Computed values

Formula; Symmetry; Functional; Result
Sr3RuN3; P6_3/m; r2SCAN meta-GGA; "unsigned quadrupole coupling constant (QCC) of Ru 41.3 MHz; highest-frequency Ru NQR line 12.4 MHz; principal component of the electric field gradient at the nitrogen site -0.29 ×10²¹ V/m²; asymmetry parameter η of the N EFG tensor 0.16; unsigned quadrupole coupling constant (QCC) of N 0.142 MHz; highest-frequency N NQR line 0.112 MHz"
BaRuGe; P4/nmm; r2SCAN+rVV10; "unsigned quadrupole coupling constant (QCC) of Ru 83.1 MHz; highest-frequency Ru NQR line 24.9 MHz; principal component of the electric field gradient at the germanium site -0.08 ×10²¹ V/m²; asymmetry parameter η of the Ge EFG tensor 0.00; unsigned quadrupole coupling constant (QCC) of Ge 0.373 MHz; highest-frequency Ge NQR line 0.062 MHz"
Ca2NiZn; R3m; r2SCAN+rVV10; "unsigned quadrupole coupling constant (QCC) of Zn 18.9 MHz; highest-frequency Zn NQR line 5.66 MHz"
ScHfSi2; Amm2; r2SCAN meta-GGA; "unsigned quadrupole coupling constant (QCC) of Hf 265 MHz; highest-frequency Hf NQR line 54.4 MHz"
cesium sodium hexacyanoferrate(III) (Cs2NaFe(CN)6); P2_1/c; r2SCAN meta-GGA; "unsigned quadrupole coupling constant (QCC) of Na 0.554 MHz; highest-frequency Na NQR line 0.306 MHz; principal component of the electric field gradient at the iron site 12.0 ×10²¹ V/m²; asymmetry parameter η of the Fe EFG tensor 0.08"
Ba2MnScS5; Cmc2_1; r2SCAN+rVV10; "unsigned quadrupole coupling constant (QCC) of Sc 11.3 MHz; highest-frequency Sc NQR line 2.32 MHz"
CsMn(PO4)2; C2/m; r2SCAN+U; "unsigned quadrupole coupling constant (QCC) of Mn 13.2 MHz; highest-frequency Mn NQR line 3.49 MHz; principal component of the electric field gradient at the phosphorus site -2.95 ×10²¹ V/m²; asymmetry parameter η of the P EFG tensor 0.16"
CoInGa2O6; C2/c; r2SCAN+U; "unsigned quadrupole coupling constant (QCC) of In 119 MHz; highest-frequency In NQR line 19.8 MHz; principal component of the electric field gradient at the gallium site -2.87 ×10²¹ V/m²; asymmetry parameter η of the Ga EFG tensor 0.37; unsigned quadrupole coupling constant (QCC) of Ga 11.9 MHz; highest-frequency Ga NQR line 6.07 MHz"
LiGdOS; P4/nmm; r2SCAN meta-GGA; "unsigned quadrupole coupling constant (QCC) of Gd 429 MHz; highest-frequency Gd NQR line 215 MHz; principal component of the electric field gradient at the oxygen site 0.95 ×10²¹ V/m²; asymmetry parameter η of the O EFG tensor 0.00; unsigned quadrupole coupling constant (QCC) of O 0.585 MHz; highest-frequency O NQR line 0.176 MHz"
Ba2Mg6PdGa; R-3m; r2SCAN meta-GGA; "unsigned quadrupole coupling constant (QCC) of Mg 10.8 MHz; highest-frequency Mg NQR line 3.24 MHz; principal component of the electric field gradient at the palladium site -6.34 ×10²¹ V/m²; asymmetry parameter η of the Pd EFG tensor 0.00; unsigned quadrupole coupling constant (QCC) of Pd 101 MHz; highest-frequency Pd NQR line 30.4 MHz"
NbTcO4; I41md; r2SCAN meta-GGA; "unsigned quadrupole coupling constant (QCC) of Tc 2.89 MHz; highest-frequency Tc NQR line 0.481 MHz"
BaAc2ZnO5; I4/mcm; r2SCAN meta-GGA; "unsigned quadrupole coupling constant (QCC) of Zn 13.9 MHz; highest-frequency Zn NQR line 4.17 MHz; principal component of the electric field gradient at the actinium site 17.3 ×10²¹ V/m²; asymmetry parameter η of the Ac EFG tensor 0.36"